{"formula": "a-InGaZnO (In:Ga:Zn = 1:1:4)", "case": "O atom (bonded to 2 In and 2 Zn; 3.31 Å from the defect) at an O vacancy (charge 0; the missing O was bonded to 1 In and 2 Zn; nearest metals Zn at 1.6 Å, Zn at 1.7 Å, In at 1.8 Å, Zn at 2.8 Å and In at 3.0 Å)", "xc": "DFT-r2SCAN", "remark": "not checked against measurements; a learned potential made the glass; with the core hole its sign may differ", "initial-state ΔBE(O 1s) vs. the O mean in the defect-free film [eV]": 0.41, "initial-state ΔBE(O 1s) vs. the same atom without the defect [eV]": -0.03}
{"formula": "a-InGaZnO (In:Ga:Zn = 1:2:1)", "case": "O vacancy holding two H (charge +2)", "xc": "DFT-r2SCAN", "remark": "not checked against measurements; a learned potential made the glass; without the cell's charged background, about 0.2 eV higher per unit of positive charge; with the core hole its sign may differ; some sites include a lasting rearrangement of the glass", "initial-state O 1s BE shift (avg. over non-OH O within 4 Å of the defect vs. same atoms without it, avg. of 8 sites) [eV]": 0.19, "O 1s core-level shift ΔEB in the initial-state approximation, averaged over O within 4 Å of the defect excluding hydroxyl groups and referenced to those atoms without the defect (lowest value among 8 sites) [eV]": 0.07, "maximum over 8 defect sites of the mean initial-state O 1s core-level binding-energy shift of non-hydroxyl O atoms within 4 Å of the defect, relative to the same atoms without the defect [eV]": 0.36}
{"formula": "gallium zinc oxide (amorphous, 2 Ga per 1 Zn)", "case": "O atom (bonded to 2 Ga and 1 Zn; 3.47 Å from the defect) at interstitial H (charge -1; as a hydroxyl; nearest metals Ga at 2.4 Å, Ga at 2.4 Å, Ga at 2.6 Å, Ga at 2.9 Å and Ga at 3.0 Å)", "xc": "DFT-r2SCAN", "remark": "not checked against measurements; a learned potential made the glass; metals trap two of the electrons; includes a lasting rearrangement of the glass; without the cell's charged background, about 0.2 eV higher per unit of positive charge; with the core hole its sign may differ", "initial-state ΔBE(O 1s) vs. the O mean in the defect-free film [eV]": 0.11, "initial-state ΔBE(O 1s) vs. the same atom without the defect [eV]": 0.09}
{"formula": "amorphous In-Ga oxide (In:Ga = 2:1)", "case": "O atom (bonded to 3 In; 2.85 Å from the defect) at an O vacancy (charge 0; the missing O was bonded to 2 In and 1 Ga; nearest metals Ga at 1.5 Å, In at 1.9 Å, In at 2.4 Å, In at 3.2 Å and Ga at 3.3 Å)", "xc": "DFT-r2SCAN", "remark": "not checked against measurements; a learned potential made the glass; with the core hole its sign may differ", "initial-state ΔBE(O 1s) vs. the O mean in the defect-free film [eV]": 0.03, "initial-state ΔBE(O 1s) vs. the same atom without the defect [eV]": 0.06}
{"formula": "a-InGaZnO (In:Ga:Zn = 2:3:1)", "case": "O atom (bonded to 1 In and 2 Ga; 2.72 Å from the defect) at an O vacancy holding two H (charge 0; as two H on metals; the missing O was bonded to 2 In and 2 Ga; nearest metals Ga at 2.2 Å, In at 2.3 Å, In at 2.4 Å, Ga at 2.5 Å and In at 3.4 Å)", "xc": "DFT-r2SCAN", "remark": "not checked against measurements; a learned potential made the glass; with the core hole its sign may differ", "initial-state ΔBE(O 1s) vs. the O mean in the defect-free film [eV]": 0.01, "initial-state ΔBE(O 1s) vs. the same atom without the defect [eV]": 0.11}
{"formula": "amorphous In-Zn oxide (In:Zn = 5:1)", "case": "O atom (bonded to 3 In and 1 Zn; 3.88 Å from the defect) at an O vacancy (charge +2; the missing O was bonded to 3 In; nearest metals In at 2.5 Å, In at 2.6 Å, In at 2.6 Å, In at 3.4 Å and In at 3.4 Å)", "xc": "DFT-r2SCAN", "remark": "not checked against measurements; a learned potential made the glass; without the cell's charged background, about 0.2 eV higher per unit of positive charge; with the core hole its sign may differ", "initial-state ΔBE(O 1s) vs. the O mean in the defect-free film [eV]": -0.05, "initial-state ΔBE(O 1s) vs. the same atom without the defect [eV]": 0.19}
{"formula": "amorphous In-Ga-Zn oxide (In:Ga:Zn = 1:3:6)", "case": "O atom (bonded to 1 Ga and 3 Zn; 2.78 Å from the defect) at interstitial H (charge -1; as H on metal; nearest metals Zn at 1.7 Å, Zn at 1.8 Å, Zn at 1.9 Å, Zn at 2.4 Å and Ga at 3.1 Å)", "xc": "DFT-r2SCAN", "remark": "not checked against measurements; a learned potential made the glass; usually not the lowest form at this charge; includes a lasting rearrangement of the glass; without the cell's charged background, about 0.2 eV higher per unit of positive charge; with the core hole its sign may differ", "initial-state ΔBE(O 1s) vs. the O mean in the defect-free film [eV]": -0.22, "initial-state ΔBE(O 1s) vs. the same atom without the defect [eV]": -0.21}
{"formula": "a-InGaZnO (In:Ga:Zn = 1:4:1)", "case": "O atom (bonded to 2 In and 1 Ga; 2.82 Å from the defect) at an O vacancy holding one H (charge -1; as H on metal; the missing O was bonded to 3 Ga; nearest metals Ga at 1.7 Å, Ga at 1.7 Å, Ga at 1.7 Å, Ga at 3.5 Å and Ga at 3.7 Å)", "xc": "DFT-r2SCAN", "remark": "not checked against measurements; a learned potential made the glass; metals trap two of the electrons, and in HSE06 such forms are almost never as stable as charge +1; without the cell's charged background, about 0.2 eV higher per unit of positive charge; with the core hole its sign may differ", "initial-state ΔBE(O 1s) vs. the O mean in the defect-free film [eV]": -0.51, "initial-state ΔBE(O 1s) vs. the same atom without the defect [eV]": -0.34}
{"formula": "a-InGaZnO (In:Ga:Zn = 5:1:3)", "case": "O atom (bonded to 1 In and 2 Ga; 3.13 Å from the defect) at interstitial H (charge +1; as a hydroxyl; nearest metals In at 2.5 Å, Ga at 2.5 Å, Zn at 2.9 Å, In at 2.9 Å and In at 3.1 Å)", "xc": "DFT-r2SCAN", "remark": "not checked against measurements; a learned potential made the glass; includes a lasting rearrangement of the glass; without the cell's charged background, about 0.2 eV higher per unit of positive charge; with the core hole its sign may differ", "initial-state ΔBE(O 1s) vs. the O mean in the defect-free film [eV]": 0.62, "initial-state ΔBE(O 1s) vs. the same atom without the defect [eV]": 0.03}
{"formula": "amorphous Ga-Zn oxide (Ga:Zn = 1:5)", "case": "O atom (bonded to 4 Zn; to 3 Zn without the defect; 2.68 Å from the defect) at interstitial H (charge -1; as H on metal; nearest metals Zn at 1.7 Å, Zn at 1.7 Å, Zn at 2.2 Å, Zn at 2.8 Å and Zn at 3.4 Å)", "xc": "DFT-r2SCAN", "remark": "not checked against measurements; a learned potential made the glass; usually not the lowest form at this charge; without the cell's charged background, about 0.2 eV higher per unit of positive charge; with the core hole its sign may differ", "initial-state ΔBE(O 1s) vs. the O mean in the defect-free film [eV]": -0.48, "initial-state ΔBE(O 1s) vs. the same atom without the defect [eV]": 0.00}
{"formula": "a-InGaZnO (In:Ga:Zn = 2:1:1)", "case": "O atom (bonded to 3 In and 1 Ga; 2.53 Å from the defect) at interstitial H (charge -1; as H on metal; nearest metals Ga at 1.6 Å, In at 2.6 Å, Ga at 2.7 Å, Zn at 2.7 Å and Ga at 2.8 Å)", "xc": "DFT-r2SCAN", "remark": "not checked against measurements; a learned potential made the glass; usually not the lowest form at this charge; without the cell's charged background, about 0.2 eV higher per unit of positive charge; with the core hole its sign may differ", "initial-state ΔBE(O 1s) vs. the O mean in the defect-free film [eV]": 0.10, "initial-state ΔBE(O 1s) vs. the same atom without the defect [eV]": -0.17}
{"formula": "indium gallium oxide (amorphous, 1 In per 5 Ga)", "case": "O atom (bonded to 2 In and 2 Ga; 3.32 Å from the defect) at an O vacancy holding one H (charge -1; as H on metal; the missing O was bonded to 1 In and 2 Ga; nearest metals Ga at 1.6 Å, In at 1.7 Å, Ga at 2.2 Å, Ga at 3.3 Å and In at 3.4 Å)", "xc": "DFT-r2SCAN", "remark": "not checked against measurements; a learned potential made the glass; metals trap two of the electrons, and in HSE06 such forms are almost never as stable as charge +1; includes a lasting rearrangement of the glass; without the cell's charged background, about 0.2 eV higher per unit of positive charge; with the core hole its sign may differ", "initial-state ΔBE(O 1s) vs. the O mean in the defect-free film [eV]": -0.22, "initial-state ΔBE(O 1s) vs. the same atom without the defect [eV]": 0.07}
{"formula": "indium gallium oxide (amorphous, 1 In per 2 Ga)", "case": "O atom (bonded to 2 In and 2 Ga; 3.51 Å from the defect) at an O vacancy (charge +2; the missing O was bonded to 3 In and 1 Ga; nearest metals In at 2.3 Å, In at 2.3 Å, Ga at 2.5 Å, In at 2.9 Å and Ga at 3.6 Å)", "xc": "DFT-r2SCAN", "remark": "not checked against measurements; a learned potential made the glass; includes a lasting rearrangement of the glass; without the cell's charged background, about 0.2 eV higher per unit of positive charge; with the core hole its sign may differ", "initial-state ΔBE(O 1s) vs. the O mean in the defect-free film [eV]": 0.25, "initial-state ΔBE(O 1s) vs. the same atom without the defect [eV]": 0.26}
{"formula": "amorphous InGaZnO₄ generated with a cooling rate of 270 K/ps", "case": "O atom (bonded to 3 In and 1 Ga; 2.65 Å from the defect) at an O vacancy with one H 3.0 Å away (charge -1; as H on metal; the missing O was bonded to 1 In, 1 Ga and 1 Zn; the metals nearest to the vacant site are Zn at 1.6 Å, In at 2.0 Å, Ga at 2.5 Å, Zn at 3.1 Å and Zn at 3.5 Å)", "xc": "DFT-r2SCAN", "remark": "not checked against measurements; a learned potential made the glass; it may ionize in a larger cell; metals trap two of the electrons, and in HSE06 such forms are almost never as stable as charge +1; includes a lasting rearrangement of the glass; without the cell's charged background, about 0.2 eV higher per unit of positive charge; with the core hole its sign may differ", "initial-state ΔBE(O 1s) vs. the O mean in the defect-free film [eV]": 0.54, "initial-state ΔBE(O 1s) vs. the same atom without the defect [eV]": 0.22}
{"formula": "gallium zinc oxide (amorphous, 1 Ga per 1 Zn)", "case": "O atom (bonded to 2 Ga and 1 Zn; 3.21 Å from the defect) at an O vacancy holding one H (charge +1; as H on metal; the missing O was bonded to 2 Ga and 1 Zn; nearest metals Zn at 1.9 Å, Ga at 2.0 Å, Ga at 3.1 Å, Zn at 3.3 Å and Zn at 3.5 Å)", "xc": "DFT-r2SCAN", "remark": "not checked against measurements; a learned potential made the glass; without the cell's charged background, about 0.2 eV higher per unit of positive charge; with the core hole its sign may differ", "initial-state ΔBE(O 1s) vs. the O mean in the defect-free film [eV]": 0.25, "initial-state ΔBE(O 1s) vs. the same atom without the defect [eV]": 0.05}
{"formula": "amorphous Ga-Zn oxide (Ga:Zn = 5:1)", "case": "O atom (bonded to 3 Ga; 3.42 Å from the defect) at an O vacancy holding one H (charge -1; as H on metal; the missing O was bonded to 3 Ga; nearest metals Ga at 1.8 Å, Ga at 1.8 Å, Ga at 1.9 Å, Zn at 3.6 Å and Ga at 3.6 Å)", "xc": "DFT-r2SCAN", "remark": "not checked against measurements; a learned potential made the glass; metals trap two of the electrons; without the cell's charged background, about 0.2 eV higher per unit of positive charge; with the core hole its sign may differ", "initial-state ΔBE(O 1s) vs. the O mean in the defect-free film [eV]": 0.03, "initial-state ΔBE(O 1s) vs. the same atom without the defect [eV]": 0.11}
{"formula": "amorphous In-Zn oxide (In:Zn = 1:1)", "case": "O atom (bonded to 1 In and 3 Zn; 2.98 Å from the defect) at an O vacancy (charge +2; the missing O was bonded to 4 In; nearest metals In at 2.3 Å, In at 2.5 Å, In at 2.7 Å, In at 2.8 Å and Zn at 3.1 Å)", "xc": "DFT-r2SCAN", "remark": "not checked against measurements; a learned potential made the glass; includes a lasting rearrangement of the glass; without the cell's charged background, about 0.2 eV higher per unit of positive charge; with the core hole its sign may differ", "initial-state ΔBE(O 1s) vs. the O mean in the defect-free film [eV]": 0.33, "initial-state ΔBE(O 1s) vs. the same atom without the defect [eV]": 0.27}
{"formula": "indium gallium oxide (amorphous, 3 In per 1 Ga)", "case": "O atom (bonded to 4 In; 3.96 Å from the defect) at interstitial H (charge +1; as a hydroxyl; nearest metals Ga at 2.5 Å, In at 2.6 Å, In at 2.9 Å, In at 3.0 Å and In at 3.1 Å)", "xc": "DFT-r2SCAN", "remark": "not checked against measurements; a learned potential made the glass; without the cell's charged background, about 0.2 eV higher per unit of positive charge; with the core hole its sign may differ", "initial-state ΔBE(O 1s) vs. the O mean in the defect-free film [eV]": -0.03, "initial-state ΔBE(O 1s) vs. the same atom without the defect [eV]": 0.05}
{"formula": "indium zinc oxide (amorphous, 2 In per 1 Zn)", "case": "O atom (bonded to 3 In and 1 Zn; 3.86 Å from the defect) at an O vacancy holding two H (charge 0; as two H on metals; the missing O was bonded to 4 In; nearest metals In at 1.7 Å, In at 2.4 Å, In at 2.4 Å, In at 2.8 Å and Zn at 3.7 Å)", "xc": "DFT-r2SCAN", "remark": "not checked against measurements; a learned potential made the glass; includes a lasting rearrangement of the glass; with the core hole its sign may differ", "initial-state ΔBE(O 1s) vs. the O mean in the defect-free film [eV]": 0.47, "initial-state ΔBE(O 1s) vs. the same atom without the defect [eV]": -0.03}
{"formula": "a-InGaZnO (In:Ga:Zn = 2:1:2)", "case": "O atom (bonded to 2 In and 1 Ga; 2.91 Å from the defect) at interstitial H (charge -1; as a hydroxyl; nearest metals In at 2.6 Å, In at 2.7 Å, Ga at 2.7 Å, In at 2.8 Å and In at 3.0 Å)", "xc": "DFT-r2SCAN", "remark": "not checked against measurements; a learned potential made the glass; it may ionize in a larger cell; metals trap two of the electrons, and in HSE06 such forms are almost never as stable as charge +1; includes a lasting rearrangement of the glass; without the cell's charged background, about 0.2 eV higher per unit of positive charge; with the core hole its sign may differ", "initial-state ΔBE(O 1s) vs. the O mean in the defect-free film [eV]": 0.00, "initial-state ΔBE(O 1s) vs. the same atom without the defect [eV]": 0.40}
{"formula": "a-InGaZnO (In:Ga:Zn = 4:1:1)", "case": "O atom (neighbours In at 2.12 Å (which has 6 O), In at 2.15 Å (4 O), In at 2.22 Å (6 O), In at 2.33 Å (5 O); 2.38 Å from the defect) at an O vacancy (charge 0; the missing O was bonded to 4 In; nearest metals In at 1.6 Å, In at 1.9 Å, In at 2.0 Å, In at 2.7 Å and In at 3.6 Å)", "xc": "DFT-r2SCAN", "remark": "not checked against measurements; a learned potential made the glass; with the core hole its sign may differ", "initial-state ΔBE(O 1s) vs. the O mean in the defect-free film [eV]": 0.15, "initial-state ΔBE(O 1s) vs. the same atom without the defect [eV]": 0.43}
{"formula": "indium gallium oxide (amorphous, 1 In per 1 Ga)", "case": "O atom (bonded to 2 In and 1 Ga; 3.15 Å from the defect) at interstitial H (charge -1; as a hydroxyl; nearest metals Ga at 2.6 Å, In at 2.6 Å, In at 2.6 Å, Ga at 3.1 Å and In at 3.2 Å)", "xc": "DFT-r2SCAN", "remark": "not checked against measurements; a learned potential made the glass; it may ionize in a larger cell; metals trap two of the electrons, and in HSE06 such forms are almost never as stable as charge +1; includes a lasting rearrangement of the glass; without the cell's charged background, about 0.2 eV higher per unit of positive charge; with the core hole its sign may differ", "initial-state ΔBE(O 1s) vs. the O mean in the defect-free film [eV]": -0.09, "initial-state ΔBE(O 1s) vs. the same atom without the defect [eV]": -0.16}
{"formula": "a-InGaZnO (In:Ga:Zn = 4:2:3)", "case": "O atom (bonded to 3 In; to 4 In without the defect; 2.36 Å from the defect) at an O vacancy (charge +2; the missing O was bonded to 2 In, 1 Ga and 1 Zn; nearest metals In at 2.1 Å, Zn at 2.3 Å, Ga at 2.5 Å, In at 2.7 Å and In at 3.4 Å)", "xc": "DFT-r2SCAN", "remark": "not checked against measurements; a learned potential made the glass; without the cell's charged background, about 0.2 eV higher per unit of positive charge; with the core hole its sign may differ", "initial-state ΔBE(O 1s) vs. the O mean in the defect-free film [eV]": -0.13, "initial-state ΔBE(O 1s) vs. the same atom without the defect [eV]": 0.33}
{"formula": "a-InGaZnO (In:Ga:Zn = 2:1:3)", "case": "O atom (bonded to 2 In and 1 Zn; 3.80 Å from the defect) at interstitial H (charge +1; as a hydroxyl; nearest metals In at 2.5 Å, Zn at 2.6 Å, In at 2.6 Å, Zn at 2.7 Å and Zn at 2.8 Å)", "xc": "DFT-r2SCAN", "remark": "not checked against measurements; a learned potential made the glass; without the cell's charged background, about 0.2 eV higher per unit of positive charge; with the core hole its sign may differ", "initial-state ΔBE(O 1s) vs. the O mean in the defect-free film [eV]": -0.21, "initial-state ΔBE(O 1s) vs. the same atom without the defect [eV]": 0.14}
{"formula": "amorphous In-Zn oxide (In:Zn = 1:5)", "case": "O atom (bonded to 4 Zn; 3.97 Å from the defect) at interstitial H (charge -1; as a hydroxyl; nearest metals Zn at 2.4 Å, Zn at 2.4 Å, Zn at 2.4 Å, Zn at 2.6 Å and Zn at 2.7 Å)", "xc": "DFT-r2SCAN", "remark": "not checked against measurements; a learned potential made the glass; metals trap two of the electrons, and in HSE06 such forms are almost never as stable as charge +1; includes a lasting rearrangement of the glass; without the cell's charged background, about 0.2 eV higher per unit of positive charge; with the core hole its sign may differ", "initial-state ΔBE(O 1s) vs. the O mean in the defect-free film [eV]": 0.45, "initial-state ΔBE(O 1s) vs. the same atom without the defect [eV]": 0.20}
{"formula": "a-InGaZnO (In:Ga:Zn = 5:1:6)", "case": "O atom (bonded to 1 In, 1 Ga and 2 Zn; 2.92 Å from the defect) at an O vacancy (charge 0; the missing O was bonded to 2 In and 2 Zn; nearest metals In at 1.8 Å, In at 1.9 Å, Zn at 2.0 Å, Zn at 2.6 Å and Ga at 3.7 Å)", "xc": "DFT-r2SCAN", "remark": "not checked against measurements; a learned potential made the glass; with the core hole its sign may differ", "initial-state ΔBE(O 1s) vs. the O mean in the defect-free film [eV]": 0.60, "initial-state ΔBE(O 1s) vs. the same atom without the defect [eV]": 0.11}
{"formula": "a-InGaZnO (In:Ga:Zn = 1:3:2)", "case": "O atom (bonded to 3 Ga and 1 Zn; to 2 Ga and 1 Zn without the defect; 3.77 Å from the defect) at interstitial H (charge +1; as a hydroxyl; nearest metals Ga at 2.4 Å, Zn at 2.6 Å, In at 3.0 Å, Ga at 3.1 Å and Zn at 3.3 Å)", "xc": "DFT-r2SCAN", "remark": "not checked against measurements; a learned potential made the glass; without the cell's charged background, about 0.2 eV higher per unit of positive charge; with the core hole its sign may differ", "initial-state ΔBE(O 1s) vs. the O mean in the defect-free film [eV]": 0.55, "initial-state ΔBE(O 1s) vs. the same atom without the defect [eV]": 0.24}
{"formula": "amorphous In₂O₃", "case": "O atom (bonded to 3 In; 2.77 Å from the defect) at interstitial H (charge -1; as H on metal; nearest metals In at 1.9 Å, In at 2.0 Å, In at 2.8 Å, In at 3.0 Å and In at 3.3 Å)", "xc": "DFT-r2SCAN", "remark": "not checked against measurements; a learned potential made the glass; usually not the lowest form at this charge; without the cell's charged background, about 0.2 eV higher per unit of positive charge; with the core hole its sign may differ", "initial-state ΔBE(O 1s) vs. the O mean in the defect-free film [eV]": -0.37, "initial-state ΔBE(O 1s) vs. the same atom without the defect [eV]": -0.24}
{"formula": "amorphous Ga-Zn oxide (Ga:Zn = 1:2)", "case": "O atom (bonded to 1 Ga and 3 Zn; 3.90 Å from the defect) at an O vacancy holding one H (charge -1; as H on metal; the missing O was bonded to 1 Ga and 3 Zn; nearest metals Zn at 1.7 Å, Ga at 1.9 Å, Zn at 1.9 Å, Zn at 2.0 Å and Zn at 3.5 Å)", "xc": "DFT-r2SCAN", "remark": "not checked against measurements; a learned potential made the glass; it may ionize in a larger cell; metals trap two of the electrons, and in HSE06 such forms are almost never as stable as charge +1; without the cell's charged background, about 0.2 eV higher per unit of positive charge; with the core hole its sign may differ", "initial-state ΔBE(O 1s) vs. the O mean in the defect-free film [eV]": -0.19, "initial-state ΔBE(O 1s) vs. the same atom without the defect [eV]": -0.33}
{"formula": "indium zinc oxide (amorphous, 1 In per 2 Zn)", "case": "O atom (bonded to 2 In and 2 Zn; 3.86 Å from the defect) at an O vacancy (charge +2; the missing O was bonded to 1 In and 3 Zn; nearest metals Zn at 2.5 Å, In at 2.8 Å, Zn at 2.9 Å, Zn at 3.0 Å and Zn at 3.1 Å)", "xc": "DFT-r2SCAN", "remark": "not checked against measurements; a learned potential made the glass; without the cell's charged background, about 0.2 eV higher per unit of positive charge; with the core hole its sign may differ", "initial-state ΔBE(O 1s) vs. the O mean in the defect-free film [eV]": 0.42, "initial-state ΔBE(O 1s) vs. the same atom without the defect [eV]": 0.09}
{"formula": "a-InGaZnO (In:Ga:Zn = 3:2:1)", "case": "O atom (bonded to 1 In, 1 Ga and 1 Zn; 2.75 Å from the defect) at an O vacancy holding one H (charge +1; as H on metal; the missing O was bonded to 2 In, 1 Ga and 1 Zn; nearest metals In at 2.0 Å, In at 2.1 Å, Ga at 2.7 Å, Zn at 2.9 Å and Zn at 3.0 Å)", "xc": "DFT-r2SCAN", "remark": "not checked against measurements; a learned potential made the glass; without the cell's charged background, about 0.2 eV higher per unit of positive charge; with the core hole its sign may differ", "initial-state ΔBE(O 1s) vs. the O mean in the defect-free film [eV]": -0.09, "initial-state ΔBE(O 1s) vs. the same atom without the defect [eV]": -0.16}
{"formula": "amorphous Ga₂O₃", "case": "O atom (bonded to 3 Ga; 3.33 Å from the defect) at an O vacancy (charge +2; the missing O was bonded to 3 Ga; nearest metals Ga at 1.8 Å, Ga at 2.1 Å, Ga at 2.4 Å, Ga at 2.8 Å and Ga at 3.3 Å)", "xc": "DFT-r2SCAN", "remark": "not checked against measurements; a learned potential made the glass; the structure isn't a minimum in HSE06; includes a lasting rearrangement of the glass; without the cell's charged background, about 0.2 eV higher per unit of positive charge; with the core hole its sign may differ", "initial-state ΔBE(O 1s) vs. the O mean in the defect-free film [eV]": 0.32, "initial-state ΔBE(O 1s) vs. the same atom without the defect [eV]": 0.30}